Simulation summary

Q: What does LDA on r²SCAN+rVV10 geometries give for the short-circuited TiN(111)/Pca2_1-Hf0.5Zr0.5O2(001)/TiN(111) heterostructure with each electrode terminated by its Ti plane (N = 8 cation planes, ordered alloy, strained rock-salt TiN fitted to the film, atomically sharp single-domain model, polarization referenced to cubic fluorite, 1/2 O removed for every outermost cation at the top interface, polarization directed toward the top interface) (remark: the same calculation in HSE06 missed its lab check; the film became distorted at an interface)?
A: The electron injection barrier at the electrode from which the polarization points away is 0.80 eV and the electron injection barrier at the electrode to which the polarization points is 0.32 eV.

Task: estimate the PBEsol with a finer k-mesh on r²SCAN+rVV10 geometries result for the Ru/o-Hf0.5Zr0.5O2/Ru stack in short circuit ((111)-oriented Pca2_1 film, (0001)-oriented metal) (6 cation planes thick, ordered alloy, hcp Ru strained to fit the film, abrupt single-domain model, polarization counted from cubic fluorite, with Sn in place of all the outermost cations at its top interface, polarized toward the top interface) (remark: the same calculation in HSE06 missed its lab check).
Answer: electron injection barrier at the electrode from which the polarization points away 1.58 eV, electron injection barrier at the electrode to which the polarization points 1.89 eV, hole barrier height for polarization directed away from the interface 2.47 eV and hole SBH at the interface on the head side of the polarization vector 2.16 eV

Task: estimate the LDA on r²SCAN+rVV10 geometries result for the Nb/o-HfO2/Nb stack in short circuit ((001)-oriented Pca2_1 film, (110)-oriented metal) (8-cation-plane slab, niobium in the bcc structure strained in plane to fit the ferroelectric, abrupt interfaces, no domain walls, polarization taken relative to the cubic CaF2-type phase) (remark: the same calculation in HSE06 missed its lab check).
Answer: electron injection barrier at the electrode to which the polarization points 1.60 eV

Q: What does PBEsol on r²SCAN+rVV10 geometries give for the short-circuited IrO2(100)/Pca2_1-Hf0.5Zr0.5O2(001)/IrO2(100) heterostructure with each electrode terminated by its O plane (8 cation planes thick, ordered alloy, rutile IrO2 strained to fit the film, abrupt single-domain model, polarization counted from cubic fluorite, with 1/2 O removed and 1/2 F added for each outermost cation at its top interface, polarized away from the top interface) (remark: the same calculation in HSE06 missed its lab check)?
A: The electron injection barrier at the electrode from which the polarization points away is 2.36 eV, the electron injection barrier at the electrode to which the polarization points is 1.24 eV, the hole barrier height for polarization directed away from the interface is 1.66 eV and the hole SBH at the interface on the head side of the polarization vector is 2.78 eV.

Q: What does TASK on r²SCAN+rVV10 geometries give for a shorted capacitor of polar (Pca21) Hf0.5Zr0.5O2 (001) between Mo(110) electrodes (8 cation planes thick, ordered alloy, bcc Mo strained to fit the film, abrupt single-domain model, polarization counted from cubic fluorite, with Ti in place of the metal of the electrode's first plane at its top interface, polarized away from the top interface) (remark: the same calculation in HSE06 missed its lab check)?
A: The electron injection barrier at the electrode from which the polarization points away is 1.29 eV, the electron injection barrier at the electrode to which the polarization points is 1.94 eV, the hole barrier height for polarization directed away from the interface is 4.06 eV and the hole SBH at the interface on the head side of the polarization vector is 3.41 eV.

Q: What does LDA on r²SCAN+rVV10 geometries give for a short-circuited TiN(111)/HfO2(100)/TiN(111) heterostructure with N-terminated TiN and with HfO2 in the tetragonal P42/nmc phase (8-cation-layer film on the polar-phase lattice, indexed pseudocubically, 4-fold axis in the plane parallel to the polar phase's long axis, rock-salt TiN coherently strained to the film, sharp interfaces, monodomain) (remark: the same calculation in HSE06 missed its lab check; an electrode reconstructed)?
A: The ΦBn averaged over both interfaces is 1.58 eV and the mean Schottky barrier for holes at the two interfaces is 2.80 eV.

Task: estimate the PBEsol with a finer k-mesh on r²SCAN+rVV10 geometries result for a w-GaN(0001) capacitor with SrO-terminated SrVO3(001) electrodes under short-circuit boundary conditions (monodomain film of 8 cation layers, SrVO3 in the cubic perovskite structure strained to match it, abrupt interfaces) (remark: the same calculation in HSE06 missed its lab check; an electrode reconstructed; sensitive to spin; carriers spilled into the film in r2SCAN+rVV10, so barriers and fields reflect a pinned band edge, not the interface; in GaN, electron barriers came out too high and hole barriers too low).
Answer: electron injection barrier at the electrode from which the polarization points away 2.20 eV, electron injection barrier at the electrode to which the polarization points -0.55 eV, hole barrier height for polarization directed away from the interface -0.31 eV and hole SBH at the interface on the head side of the polarization vector 2.45 eV

Task: estimate the HSE06 band edges on the r²SCAN+rVV10 line-up result for an MFM capacitor of tetragonal (P4mm) KNbO3 (001) with its Ir-terminated IrAl(001) top and bottom electrodes shorted (16 cation planes thick, NbO2 bottom and KO top terminations, IrAl electrodes in the CsCl structure coherently strained to the film, atomically sharp monodomain model, upward polarization (toward the top interface)) (remark: this method missed its lab check; the electrode is strained by up to 6.1%; sensitive to the k-mesh; carriers spilled into the film in r2SCAN+rVV10, so barriers and fields reflect a pinned band edge, not the interface).
Answer: electron injection barrier at the electrode from which the polarization points away 0.35 eV, electron injection barrier at the electrode to which the polarization points -0.09 eV, hole barrier height for polarization directed away from the interface 2.56 eV and hole SBH at the interface on the head side of the polarization vector 3.00 eV

Q: What does LDA on r²SCAN+rVV10 geometries give for a shorted capacitor of wurtzite ZnO (0001) between Ni(111) electrodes (8 cation planes thick, fcc Ni strained to fit the film, abrupt single-domain model) (remark: the same calculation in HSE06 missed its lab check; a band edge is near the Fermi level in r2SCAN+rVV10, so carriers may spill into the film)?
A: The electron injection barrier at the electrode from which the polarization points away is -0.59 eV, the electron injection barrier at the electrode to which the polarization points is 0.06 eV, the hole barrier height for polarization directed away from the interface is 1.34 eV and the hole SBH at the interface on the head side of the polarization vector is 0.69 eV.

Task: estimate the LDA on r²SCAN+rVV10 geometries result for a parallel-plate capacitor of wurtzite-type Al0.67Sc0.33N(0001) with both Mo(110) plates grounded (8 cation planes thick, ordered alloy with zigzag chains of the rarer cation, bcc Mo strained to fit the film, single domain, with Ga in place of all the outermost cations at its top interface, polarized away from the top interface) (remark: the same calculation in HSE06 missed its lab check; an interface reacted).
Answer: electron injection barrier at the electrode from which the polarization points away 0.41 eV, electron injection barrier at the electrode to which the polarization points 1.18 eV, hole barrier height for polarization directed away from the interface 2.50 eV and hole SBH at the interface on the head side of the polarization vector 1.74 eV

Q: What does PBEsol on r²SCAN+rVV10 geometries give for a parallel-plate capacitor of wurtzite-type Al0.67Sc0.33N(0001) with both W(110) plates grounded (8 cation planes thick, ordered alloy with zigzag chains of the rarer cation, bcc W strained to fit the film, abrupt single-domain model, with 1/3 N removed for each outermost cation at its top interface, polarized toward the top interface) (remark: the same calculation in HSE06 missed its lab check)?
A: The electron injection barrier at the electrode from which the polarization points away is 0.76 eV, the electron injection barrier at the electrode to which the polarization points is 0.89 eV, the hole barrier height for polarization directed away from the interface is 2.08 eV and the hole SBH at the interface on the head side of the polarization vector is 1.95 eV.

Task: estimate the RPBE on r²SCAN+rVV10 geometries result for an MFM capacitor of tetragonal (P4mm) KNbO3 (001) with its Ni-terminated NiAl(001) top and bottom electrodes shorted (16 cation planes thick, NbO2 bottom and KO top terminations, NiAl electrodes in the CsCl structure coherently strained to the film, atomically sharp monodomain model, upward polarization (toward the top interface)) (remark: the same calculation in HSE06 missed its lab check; sensitive to the k-mesh; carriers spilled into the film in r2SCAN+rVV10, so barriers and fields reflect a pinned band edge, not the interface).
Answer: electron injection barrier at the electrode from which the polarization points away -0.12 eV, electron injection barrier at the electrode to which the polarization points -0.24 eV, hole barrier height for polarization directed away from the interface 1.76 eV and hole SBH at the interface on the head side of the polarization vector 1.88 eV

Task: estimate the RPBE on r²SCAN+rVV10 geometries result for a tetragonal BaTiO3(001) thin film (space group P4mm) with platinum (001) top and bottom electrodes shorted together (thickness 17 cation planes, BaO ends, fcc Pt electrodes strained to the ferroelectric, ideal sharp monodomain model, complete Pb replacement of the top interface's outermost cations, P pointing toward the top interface) (remark: the same calculation in HSE06 missed its lab check).
Answer: electron injection barrier at the electrode from which the polarization points away 0.55 eV, electron injection barrier at the electrode to which the polarization points 0.46 eV, hole barrier height for polarization directed away from the interface 1.36 eV and hole SBH at the interface on the head side of the polarization vector 1.45 eV

Q: What does RPBE on r²SCAN+rVV10 geometries give for ferroelectric orthorhombic (Pca2_1) Hf0.5Zr0.5O2(001) sandwiched between short-circuited Si-terminated CoSi2(001) electrodes (8 cation planes thick, ordered alloy, fluorite-type CoSi2 strained to fit the film, abrupt single-domain model, polarization counted from cubic fluorite, with 1/2 H added for each outermost cation at its top interface, polarized toward the top interface) (remark: the same calculation in HSE06 missed its lab check; the electrode is strained by up to 5.1%)?
A: The electron injection barrier at the electrode from which the polarization points away is 1.29 eV, the electron injection barrier at the electrode to which the polarization points is 0.87 eV, the hole barrier height for polarization directed away from the interface is 2.84 eV and the hole SBH at the interface on the head side of the polarization vector is 3.26 eV.

Task: estimate the spin-polarized r²SCAN+rVV10 on geometries relaxed without spin result for a parallel-plate capacitor of wurtzite-type Al0.67Sc0.33N(0001) with both Pt(111) plates grounded (8 cation planes, zigzag-chain alloy, strained fcc platinum electrodes, atomically sharp interfaces, single domain, W interlayer substituting the first metal plane of the top electrode, polarization pointing away from the top electrode) (remark: the same calculation in HSE06 missed its lab check).
Answer: electron injection barrier at the electrode from which the polarization points away 0.69 eV, electron injection barrier at the electrode to which the polarization points 2.28 eV, hole barrier height for polarization directed away from the interface 2.73 eV and hole SBH at the interface on the head side of the polarization vector 1.13 eV

Q: What does TASK on r²SCAN+rVV10 geometries give for a shorted capacitor of polar (Pca21) Hf0.5Zr0.5O2 (001) between Ta-ended TaN(111) electrodes (8 cation planes thick, ordered alloy, rock-salt TaN strained to fit the film, abrupt single-domain model, polarization counted from cubic fluorite, with 1 O added for each outermost cation at its top interface, polarized toward the top interface) (remark: the same calculation in HSE06 missed its lab check; an electrode reconstructed)?
A: The electron injection barrier at the electrode from which the polarization points away is 1.30 eV, the electron injection barrier at the electrode to which the polarization points is 0.83 eV, the hole barrier height for polarization directed away from the interface is 4.06 eV and the hole SBH at the interface on the head side of the polarization vector is 4.52 eV.

Q: What does PBEsol on r²SCAN+rVV10 geometries give for a shorted capacitor of polar (Pca21) HfO2 (111) between Ru(0001) electrodes (6 cation planes thick, hcp Ru strained to fit the film, abrupt single-domain model, polarization counted from cubic fluorite, with 1/2 H added for each outermost cation at its top interface, polarized toward the top interface) (remark: the same calculation in HSE06 missed its lab check)?
A: The electron injection barrier at the electrode from which the polarization points away is 1.82 eV, the electron injection barrier at the electrode to which the polarization points is 1.92 eV, the hole barrier height for polarization directed away from the interface is 2.56 eV and the hole SBH at the interface on the head side of the polarization vector is 2.46 eV.

Task: estimate the LDA on r²SCAN+rVV10 geometries result for FE KNbO3 (tetragonal, P4mm, (001) orientation) contacted on both sides by TiN(001) electrodes shorted together (17 cation planes thick, ending in KO, rock-salt TiN strained to fit the film, started as one domain, polarity named as it started) (remark: the same calculation in HSE06 missed its lab check; the electrode is strained by up to 6.0%; the film split into two opposed domains, so its polarization and field are only means; carriers spilled into the film in r2SCAN+rVV10, so barriers and fields reflect a pinned band edge, not the interface; rough, as the potential in the film isn't linear).
Answer: electron injection barrier at the electrode from which the polarization points away -0.52 eV, electron injection barrier at the electrode to which the polarization points -0.51 eV, hole barrier height for polarization directed away from the interface 2.01 eV and hole SBH at the interface on the head side of the polarization vector 1.99 eV

Q: What does r²SCAN+rVV10 give for a short-circuited metal-insulator-metal stack of Ni(001), tetragonal P42/nmc ZrO2(100) and Ni(001) (8-cation-layer film on the polar-phase lattice, indexed pseudocubically, 4-fold axis in the plane parallel to the polar phase's long axis, fcc Ni coherently strained to the film, sharp interfaces, monodomain) (remark: the same calculation in HSE06 missed its lab check)?
A: The ΦBn averaged over both interfaces is 0.99 eV and the mean Schottky barrier for holes at the two interfaces is 3.65 eV.

Q: What does HSE06 band edges on the r²SCAN+rVV10 line-up give for a shorted capacitor of wurtzite AlN (0001) between V(111) electrodes (8 cation planes thick, bcc V strained to fit the film, abrupt single-domain model) (remark: this method missed its lab check; an electrode reconstructed)?
A: The electron injection barrier at the electrode from which the polarization points away is 2.72 eV, the electron injection barrier at the electrode to which the polarization points is 2.48 eV, the hole barrier height for polarization directed away from the interface is 2.94 eV and the hole SBH at the interface on the head side of the polarization vector is 3.18 eV.

Task: estimate the PBEsol with a finer k-mesh on r²SCAN+rVV10 geometries result for a Pca2_1 Hf0.5Zr0.5O2(001) ferroelectric capacitor with RuAl(110) top and bottom electrodes in short circuit (8 cation planes thick, ordered alloy, CsCl-type RuAl strained to fit the film, abrupt single-domain model, polarization counted from cubic fluorite, with 1/2 O removed for each outermost cation at its top interface, polarized toward the top interface) (remark: the same calculation in HSE06 missed its lab check).
Answer: electron injection barrier at the electrode from which the polarization points away 1.42 eV, electron injection barrier at the electrode to which the polarization points 1.41 eV, hole barrier height for polarization directed away from the interface 2.63 eV and hole SBH at the interface on the head side of the polarization vector 2.65 eV

Q: What does PBEsol on r²SCAN+rVV10 geometries give for a shorted capacitor of tetragonal (P42/nmc) HfO2 (100) between Ta-ended TaN(111) electrodes (8 cation planes thick, clamped to the polar phase's lattice, pseudocubic indices, fourfold axis in the plane along the polar phase's long axis, rock-salt TaN strained to fit the film, abrupt single-domain model) (remark: the same calculation in HSE06 missed its lab check; an electrode reconstructed)?
A: The ΦBn averaged over both interfaces is 0.69 eV and the mean Schottky barrier for holes at the two interfaces is 3.90 eV.

Task: estimate the r²SCAN+rVV10 result for the W/o-Hf0.5Zr0.5O2/W stack in short circuit ((001)-oriented Pca2_1 film, (110)-oriented metal) (8 cation monolayers, ordered alloy, bcc W epitaxially strained to the film, abrupt interfaces, single domain, cubic fluorite reference for P, modified top interface (outermost cations all Sc, 1/2 O vacancies per outermost cation), P directed from the top electrode into the film) (remark: the same calculation in HSE06 missed its lab check).
Answer: electron injection barrier at the electrode from which the polarization points away 2.40 eV, electron injection barrier at the electrode to which the polarization points 2.03 eV, hole barrier height for polarization directed away from the interface 2.22 eV and hole SBH at the interface on the head side of the polarization vector 2.58 eV

Task: estimate the LDA on r²SCAN+rVV10 geometries result for a parallel-plate capacitor of wurtzite-type Al0.67Sc0.33N(0001) with both Pd(001) plates grounded (sharp-interface monodomain model, 8 cation planes, ordered supercell with zigzag minority-cation chains, Pd (fcc, Fm-3m) strained to the film's in-plane cell) (remark: the same calculation in HSE06 missed its lab check; the electrode is strained by up to 6.7%; an electrode reconstructed).
Answer: electron injection barrier at the electrode from which the polarization points away 1.66 eV, electron injection barrier at the electrode to which the polarization points 1.15 eV, hole barrier height for polarization directed away from the interface 0.93 eV and hole SBH at the interface on the head side of the polarization vector 1.44 eV